Relaxed structures from a DFT study of In on Ga's site at the Ga core of the perfect 60° dislocation in GaP (F-43m)

They can include metastable forms and reference structures, such as a clean host or a free molecule. Learned potentials proposed many of the starting structures, and made any amorphous part.

The defect in the dipole's cell (Ga287InP288), relaxed in r2SCAN:
576
Lattice="18.2202 -18.9769 -0.8794 21.7806 18.9769 0.4988 0 0 15.4207" pbc="T T T"
P 23.838 -0.408 -0.234
P 22.095 -3.566 -0.009
Ga 17.613 -2.767 -0.016
Ga 24.302 -2.756 -0.01
P 20.062 -6.724 0.144
Ga 22.278 -5.935 0.124
P 15.466 -3.606 0.067
P 29.257 -3.329 0.074
P 19.856 -16.209 0.191
Ga 15.506 -15.417 0.245
Ga 22.145 -15.412 0.191
P 22.3 -13.039 0.218
Ga 24.574 -12.278 0.235
Ga 17.867 -12.25 0.245
P 17.905 -9.889 0.245
P 24.623 -9.881 0.214
Ga 20.12 -9.09 0.203
P 26.884 -6.645 0.192
Ga 15.635 -5.952 0.202
Ga 29.153 -5.775 0.238
P 15.651 -13.058 0.303
Ga 26.878 -9.072 0.253
P 10.659 -0.656 0.27
Ga 13.528 -9.116 0.359
P 13.469 -6.789 0.361
Ga 11.184 -2.925 0.388
Ga 31.662 -2.641 0.449
P 11.332 -9.891 0.482
Ga 9.107 -6.13 0.588
P 38.896 -0.418 0.635
P 6.885 -6.782 0.693
P 9.096 -3.842 0.709
P 32.252 -0.313 0.7
Ga 34.564 0.426 0.665
Ga 4.984 -2.747 0.843
P 35.064 2.759 0.803
Ga 33.126 6.776 0.922
P 5.522 -0.429 1.036
Ga 7.871 0.298 1.045
Ga 1.177 0.423 1.01
Ga 30.915 3.827 0.963
P 30.901 6.119 1.021
P 8.49 2.631 1.107
P 28.754 3.041 1.113
Ga 28.668 9.883 1.123
Ga 10.91 3.317 1.23
P 10.881 5.774 1.212
Ga 26.497 6.813 1.196
P 13.136 9.081 1.234
P 26.462 9.136 1.216
P 24.334 5.96 1.307
Ga 13.126 6.656 1.283
P 19.875 9.08 1.331
Ga 15.39 9.875 1.304
Ga 22.09 9.889 1.306
P 22.148 12.249 1.336
P 15.457 12.268 1.311
Ga 24.364 13.068 1.297
P 15.621 2.727 1.41
Ga 17.834 3.543 1.438
Ga 24.454 3.612 1.365
P 17.694 5.914 1.359
Ga 19.911 6.714 1.355
Ga 17.728 13.035 1.352
P 17.927 15.404 1.412
P 24.537 15.424 1.376
Ga 20.211 16.215 1.42
P 13.861 -0.512 1.494
P 22.309 2.756 1.451
Ga 16.009 0.369 1.592
P 20.52 -0.42 1.676
P 27.112 -0.222 1.684
Ga 22.687 0.409 1.659
P 18.75 -3.573 1.934
Ga 20.934 -2.768 1.899
P 25.455 -3.546 1.972
Ga 14.344 -2.81 1.977
Ga 29.061 0.914 1.962
Ga 18.788 -15.407 2.127
Ga 21.192 -12.25 2.146
P 21.237 -9.881 2.134
Ga 23.476 -9.102 2.132
P 16.743 -6.742 2.13
P 23.432 -6.725 2.069
Ga 18.932 -5.933 2.064
Ga 25.663 -5.916 2.093
In 27.857 -2.665 2.068
P 16.542 -16.231 2.16
P 18.951 -13.044 2.165
Ga 14.599 -12.24 2.244
P 27.999 -9.916 2.199
Ga 16.809 -9.094 2.178
P 30.273 -6.617 2.215
P 14.614 -9.9 2.273
Ga 12.372 -6.029 2.305
P 12.254 -3.71 2.293
Ga 10.229 -9.155 2.431
Ga 32.563 -5.886 2.354
P 32.725 -3.497 2.406
P 10.202 -6.852 2.49
Ga 35.071 -2.753 2.465
Ga 5.845 -5.966 2.645
P 35.576 -0.416 2.582
Ga 37.864 0.403 2.572
P 5.933 -3.629 2.746
Ga 8.144 -2.97 2.676
Ga 31.355 0.686 2.669
Ga 34.101 3.643 2.751
P 34.176 5.971 2.829
P 2.209 -0.397 2.932
P 31.899 2.961 2.858
P 8.764 -0.704 2.998
Ga 4.502 0.412 2.962
P 5.013 2.752 2.996
Ga 7.365 3.475 3.03
P 7.467 5.873 3.05
Ga 29.805 6.842 2.972
P 29.774 9.149 3.029
Ga 27.645 3.774 3.066
P 27.607 6.083 3.109
Ga 9.751 6.626 3.119
Ga 12.012 9.923 3.142
P 12.17 2.611 3.195
P 14.304 5.885 3.232
Ga 23.226 6.745 3.239
P 16.521 9.079 3.24
P 23.185 9.097 3.227
Ga 25.379 9.916 3.159
P 25.414 12.255 3.208
Ga 12.615 0.239 3.312
P 25.559 2.832 3.307
Ga 14.406 3.494 3.298
P 21.037 5.925 3.288
Ga 16.541 6.696 3.274
Ga 18.76 9.869 3.259
P 18.828 12.24 3.277
Ga 21.068 13.045 3.273
P 21.266 15.407 3.338
Ga 23.513 16.241 3.318
P 18.998 2.75 3.389
Ga 21.184 3.564 3.365
P 17.189 -0.427 3.566
P 23.838 -0.41 3.631
Ga 19.362 0.395 3.566
Ga 25.955 0.512 3.595
Ga 17.613 -2.767 3.841
P 15.465 -3.607 3.923
P 22.093 -3.566 3.866
Ga 24.299 -2.757 3.873
P 19.856 -16.209 4.047
Ga 22.145 -15.412 4.046
P 20.062 -6.724 4.001
P 26.884 -6.646 4.046
Ga 22.278 -5.935 3.982
Ga 15.506 -15.417 4.101
P 22.3 -13.039 4.073
Ga 24.574 -12.279 4.091
Ga 17.867 -12.25 4.1
P 17.904 -9.889 4.101
P 24.623 -9.881 4.069
Ga 20.12 -9.091 4.059
Ga 26.878 -9.073 4.108
Ga 15.634 -5.953 4.058
Ga 29.156 -5.788 4.137
P 10.659 -0.656 4.125
P 15.651 -13.058 4.158
Ga 13.526 -9.119 4.215
P 13.468 -6.791 4.217
P 29.258 -3.34 4.153
Ga 11.184 -2.926 4.243
P 11.329 -9.896 4.337
Ga 9.107 -6.13 4.444
Ga 31.668 -2.641 4.353
P 6.885 -6.782 4.548
P 38.896 -0.418 4.491
Ga 34.563 0.426 4.521
P 9.096 -3.842 4.564
P 32.251 -0.309 4.559
Ga 4.984 -2.748 4.698
P 35.063 2.76 4.659
Ga 30.906 3.812 4.816
Ga 33.121 6.769 4.777
P 5.522 -0.429 4.891
Ga 7.871 0.298 4.9
Ga 1.177 0.423 4.866
P 30.896 6.107 4.875
P 8.49 2.631 4.962
P 28.746 3.006 4.968
Ga 28.668 9.883 4.979
Ga 10.91 3.317 5.085
P 10.881 5.774 5.067
Ga 13.126 6.656 5.137
Ga 26.496 6.814 5.053
P 13.135 9.081 5.09
P 26.462 9.136 5.072
Ga 24.453 3.617 5.227
P 17.694 5.915 5.214
P 24.333 5.963 5.166
Ga 19.91 6.714 5.211
P 19.875 9.08 5.186
Ga 15.39 9.874 5.16
Ga 22.09 9.889 5.162
P 22.148 12.25 5.191
P 15.457 12.267 5.166
Ga 17.728 13.036 5.208
Ga 24.364 13.068 5.152
P 24.537 15.424 5.231
P 13.86 -0.513 5.35
P 15.62 2.727 5.265
P 22.309 2.757 5.308
Ga 17.834 3.543 5.293
P 17.925 15.405 5.269
Ga 20.21 16.216 5.275
Ga 16.008 0.369 5.447
P 20.519 -0.42 5.534
P 27.161 -0.342 5.55
Ga 22.685 0.409 5.518
P 18.746 -3.573 5.793
P 25.576 -3.511 5.83
Ga 14.344 -2.811 5.832
Ga 20.928 -2.768 5.762
Ga 29.07 0.871 5.812
P 23.448 -6.707 5.924
Ga 18.932 -5.933 5.921
Ga 25.685 -5.896 5.95
Ga 27.838 -2.66 5.925
P 16.543 -16.23 6.016
Ga 18.79 -15.405 5.982
P 18.954 -13.041 6.021
Ga 21.195 -12.245 6.001
P 21.243 -9.874 5.989
Ga 16.808 -9.094 6.034
Ga 23.484 -9.09 5.986
P 16.743 -6.742 5.986
Ga 14.599 -12.24 6.099
P 14.613 -9.9 6.128
P 27.999 -9.918 6.055
P 30.281 -6.638 6.087
P 12.254 -3.711 6.148
Ga 12.371 -6.03 6.161
Ga 32.568 -5.893 6.214
Ga 10.228 -9.157 6.286
P 10.202 -6.853 6.345
P 32.744 -3.504 6.279
Ga 35.082 -2.753 6.329
P 35.577 -0.415 6.438
Ga 37.865 0.404 6.427
Ga 5.845 -5.966 6.5
Ga 8.144 -2.97 6.53
Ga 31.361 0.693 6.529
P 5.933 -3.629 6.601
Ga 34.101 3.644 6.606
P 31.898 2.965 6.715
P 34.175 5.972 6.685
P 2.209 -0.397 6.788
Ga 4.502 0.412 6.817
Ga 29.804 6.838 6.826
P 8.763 -0.704 6.853
P 5.013 2.751 6.851
Ga 7.365 3.474 6.885
Ga 27.648 3.764 6.919
P 7.466 5.872 6.905
P 29.774 9.145 6.884
P 27.608 6.074 6.962
Ga 9.751 6.625 6.975
Ga 12.014 9.91 7.005
Ga 25.378 9.916 7.015
P 12.17 2.61 7.05
P 14.303 5.885 7.087
P 21.036 5.925 7.143
Ga 16.541 6.695 7.129
Ga 23.225 6.746 7.097
P 16.521 9.078 7.095
P 23.184 9.098 7.083
Ga 18.76 9.868 7.114
P 18.828 12.239 7.132
P 25.414 12.255 7.064
Ga 21.068 13.045 7.128
Ga 12.615 0.239 7.167
P 18.997 2.75 7.245
P 25.569 2.806 7.151
Ga 14.406 3.493 7.153
Ga 21.183 3.564 7.221
P 21.266 15.408 7.193
Ga 23.513 16.241 7.173
P 17.189 -0.427 7.422
Ga 19.361 0.396 7.422
Ga 25.98 0.479 7.434
P 23.848 -0.413 7.482
P 22.118 -3.563 7.712
Ga 17.611 -2.767 7.698
Ga 24.335 -2.757 7.715
Ga 22.283 -5.932 7.836
P 15.464 -3.607 7.78
P 19.856 -16.208 7.902
Ga 22.145 -15.411 7.901
P 22.301 -13.038 7.928
Ga 24.574 -12.278 7.946
P 24.623 -9.88 7.924
Ga 20.122 -9.088 7.914
P 20.066 -6.722 7.855
P 26.881 -6.65 7.902
Ga 15.633 -5.953 7.914
P 29.172 -3.298 7.908
Ga 15.506 -15.416 7.956
P 15.652 -13.058 8.013
Ga 17.868 -12.249 7.955
P 17.906 -9.887 7.956
Ga 26.878 -9.076 7.964
Ga 29.136 -5.764 7.972
P 10.659 -0.657 7.979
Ga 13.526 -9.119 8.07
P 13.468 -6.791 8.072
Ga 11.183 -2.926 8.097
P 11.329 -9.896 8.192
Ga 31.632 -2.633 8.186
Ga 9.107 -6.131 8.298
P 38.897 -0.418 8.346
P 6.884 -6.783 8.403
P 9.095 -3.843 8.418
P 32.25 -0.31 8.414
Ga 34.564 0.426 8.376
P 35.063 2.76 8.514
Ga 4.985 -2.747 8.553
Ga 33.121 6.77 8.633
P 5.522 -0.429 8.747
Ga 1.178 0.424 8.721
Ga 30.905 3.813 8.673
P 30.895 6.109 8.731
Ga 7.87 0.298 8.755
P 8.49 2.631 8.818
P 28.747 3.007 8.826
Ga 28.668 9.881 8.833
Ga 10.91 3.316 8.941
P 10.881 5.773 8.922
Ga 26.497 6.809 8.906
P 13.138 9.074 8.949
P 26.462 9.133 8.925
P 24.336 5.953 9.016
Ga 13.127 6.651 8.995
P 19.875 9.08 9.041
Ga 15.392 9.871 9.017
Ga 22.089 9.89 9.017
P 15.46 12.264 9.025
P 22.149 12.25 9.046
Ga 24.365 13.069 9.007
P 15.619 2.726 9.12
Ga 17.833 3.543 9.148
Ga 24.461 3.602 9.073
P 17.693 5.914 9.069
Ga 19.909 6.714 9.066
Ga 17.73 13.034 9.065
P 17.933 15.402 9.128
P 24.538 15.424 9.085
Ga 20.215 16.215 9.133
P 13.859 -0.513 9.205
P 22.312 2.754 9.161
Ga 16.007 0.369 9.302
P 20.524 -0.421 9.386
P 27.16 -0.339 9.409
Ga 22.692 0.406 9.37
P 18.756 -3.572 9.644
Ga 20.943 -2.769 9.61
P 25.573 -3.511 9.687
Ga 14.341 -2.81 9.687
Ga 27.829 -2.656 9.749
Ga 29.07 0.872 9.67
Ga 18.79 -15.405 9.837
P 21.244 -9.873 9.844
Ga 23.484 -9.089 9.842
P 16.745 -6.741 9.841
P 23.448 -6.706 9.779
Ga 18.934 -5.932 9.775
Ga 25.685 -5.896 9.806
P 16.543 -16.23 9.871
P 18.954 -13.041 9.876
Ga 21.195 -12.245 9.856
P 27.999 -9.918 9.91
Ga 16.81 -9.093 9.888
P 30.272 -6.621 9.926
Ga 14.599 -12.239 9.954
P 14.614 -9.9 9.983
Ga 12.371 -6.03 10.016
P 12.252 -3.711 10.004
Ga 10.228 -9.157 10.142
Ga 32.562 -5.888 10.064
P 32.724 -3.499 10.117
P 10.201 -6.853 10.2
Ga 35.073 -2.752 10.177
P 35.576 -0.415 10.293
Ga 37.865 0.405 10.282
Ga 5.845 -5.966 10.355
Ga 8.144 -2.97 10.386
Ga 31.362 0.694 10.384
P 5.933 -3.629 10.456
Ga 34.101 3.644 10.461
P 34.176 5.972 10.54
P 2.21 -0.397 10.643
P 31.898 2.966 10.571
P 8.764 -0.704 10.708
Ga 4.503 0.413 10.672
P 5.013 2.752 10.706
Ga 7.365 3.475 10.74
Ga 29.803 6.839 10.682
P 29.773 9.146 10.739
Ga 27.648 3.765 10.774
P 7.467 5.873 10.76
P 27.608 6.076 10.817
Ga 9.752 6.625 10.83
P 12.17 2.61 10.906
P 14.305 5.881 10.943
Ga 23.226 6.744 10.945
P 23.185 9.097 10.935
Ga 12.011 9.919 10.853
Ga 25.378 9.915 10.868
P 25.414 12.255 10.918
Ga 12.615 0.239 11.022
P 25.569 2.808 11.006
Ga 14.406 3.491 11.008
P 21.036 5.924 10.997
Ga 16.542 6.693 10.985
P 16.523 9.075 10.951
Ga 18.762 9.867 10.969
P 18.831 12.237 10.987
Ga 21.071 13.044 10.984
P 21.272 15.407 11.048
Ga 23.517 16.241 11.029
P 18.997 2.75 11.098
Ga 21.183 3.563 11.073
P 17.188 -0.426 11.275
P 23.848 -0.412 11.338
Ga 19.361 0.395 11.274
Ga 25.979 0.482 11.291
Ga 17.611 -2.767 11.547
P 15.464 -3.607 11.632
P 22.118 -3.563 11.567
Ga 24.335 -2.755 11.571
P 20.067 -6.721 11.71
Ga 22.284 -5.932 11.691
P 29.171 -3.295 11.729
P 19.856 -16.208 11.757
Ga 15.507 -15.416 11.811
Ga 22.145 -15.411 11.756
P 22.301 -13.038 11.784
Ga 24.574 -12.278 11.801
Ga 17.868 -12.248 11.81
P 17.907 -9.887 11.811
P 24.623 -9.88 11.78
Ga 20.123 -9.088 11.769
Ga 26.878 -9.075 11.819
P 26.881 -6.649 11.757
Ga 15.634 -5.953 11.767
Ga 29.136 -5.762 11.82
P 10.659 -0.657 11.835
P 15.653 -13.057 11.868
Ga 13.526 -9.118 11.925
P 13.468 -6.791 11.927
P 11.329 -9.895 12.047
Ga 11.183 -2.926 11.953
Ga 31.633 -2.633 12.036
Ga 9.107 -6.13 12.154
P 38.898 -0.418 12.201
Ga 34.564 0.426 12.232
P 6.884 -6.782 12.258
P 9.095 -3.842 12.274
P 32.249 -0.309 12.27
Ga 4.985 -2.748 12.409
P 35.064 2.76 12.369
Ga 30.906 3.815 12.529
Ga 33.121 6.771 12.488
P 5.522 -0.429 12.602
Ga 7.871 0.298 12.61
Ga 1.178 0.424 12.576
P 30.896 6.11 12.586
P 8.49 2.631 12.673
P 28.747 3.01 12.681
Ga 28.668 9.883 12.688
Ga 10.91 3.316 12.796
P 10.881 5.773 12.777
Ga 13.127 6.652 12.847
Ga 26.496 6.814 12.759
P 13.138 9.075 12.796
P 26.461 9.136 12.78
Ga 24.454 3.613 12.921
P 17.694 5.913 12.925
P 24.333 5.96 12.868
Ga 19.911 6.713 12.921
P 19.876 9.079 12.897
Ga 15.392 9.872 12.869
Ga 22.091 9.888 12.872
P 22.15 12.249 12.902
P 15.46 12.264 12.873
Ga 17.731 13.034 12.916
Ga 24.365 13.068 12.862
P 24.538 15.423 12.942
P 15.621 2.726 12.976
P 22.309 2.755 13.013
Ga 17.834 3.542 13.003
P 17.934 15.402 12.973
Ga 20.216 16.215 12.983
P 13.86 -0.512 13.06
P 20.518 -0.42 13.238
Ga 16.009 0.368 13.157
Ga 22.685 0.408 13.222
P 27.157 -0.333 13.268
P 18.747 -3.573 13.496
P 25.574 -3.509 13.545
Ga 14.344 -2.81 13.542
Ga 20.929 -2.769 13.458
Ga 29.068 0.876 13.527
P 23.448 -6.706 13.635
Ga 18.932 -5.933 13.629
Ga 27.835 -2.654 13.575
P 16.543 -16.23 13.726
Ga 18.79 -15.405 13.692
P 18.954 -13.041 13.731
Ga 21.195 -12.245 13.712
P 21.244 -9.873 13.699
Ga 16.809 -9.094 13.743
Ga 23.484 -9.089 13.697
P 16.743 -6.742 13.695
Ga 25.685 -5.894 13.661
Ga 14.6 -12.239 13.809
P 14.614 -9.9 13.838
P 27.999 -9.918 13.765
P 30.28 -6.635 13.767
Ga 12.372 -6.029 13.871
Ga 32.567 -5.891 13.915
P 12.254 -3.71 13.859
Ga 10.229 -9.155 13.997
P 32.748 -3.503 13.956
Ga 35.084 -2.754 14.024
P 10.202 -6.852 14.055
P 35.579 -0.416 14.147
Ga 37.866 0.405 14.137
Ga 5.846 -5.966 14.21
Ga 8.144 -2.97 14.242
Ga 31.36 0.695 14.24
P 5.933 -3.629 14.312
Ga 34.102 3.645 14.316
P 31.899 2.967 14.426
P 34.176 5.973 14.395
P 2.21 -0.397 14.498
Ga 4.502 0.412 14.527
Ga 29.805 6.842 14.537
P 8.764 -0.703 14.563
P 5.013 2.751 14.561
Ga 7.365 3.474 14.595
Ga 27.647 3.775 14.626
P 7.467 5.872 14.615
P 29.774 9.149 14.594
P 27.607 6.083 14.67
Ga 9.751 6.625 14.685
Ga 12.014 9.913 14.702
Ga 25.379 9.916 14.724
P 12.171 2.61 14.761
P 14.304 5.885 14.798
Ga 16.542 6.695 14.839
Ga 23.226 6.744 14.803
P 16.521 9.078 14.806
P 23.185 9.097 14.792
Ga 18.761 9.868 14.824
P 18.829 12.239 14.842
P 25.415 12.255 14.774
Ga 21.069 13.045 14.838
Ga 12.616 0.239 14.877
P 25.56 2.832 14.854
Ga 14.407 3.493 14.864
Ga 21.184 3.563 14.928
P 21.037 5.924 14.853
P 21.267 15.407 14.903
Ga 23.514 16.241 14.884
P 18.998 2.75 14.954
P 17.189 -0.427 15.131
Ga 19.362 0.395 15.13
Ga 25.955 0.518 15.127
